Calculated properties

## monoclinic HfO2 in P21/c, nitrogen at an interstitial site (N_{i}), charge +2, spin 1/2, about C1 symmetry, nucleus: Hf with 7 O at 2.03 to 2.43 Å, 3.28 Å from the atom with the most spin
r2SCAN on HSE06 geometries results
remark: the isotropic part lacks core polarization
isotropic component of the ¹⁷⁷Hf hyperfine tensor: 11.2 MHz
dipolar ¹⁷⁷Hf hyperfine coupling constant T (A∥ = a_iso + 2T): 1.21 MHz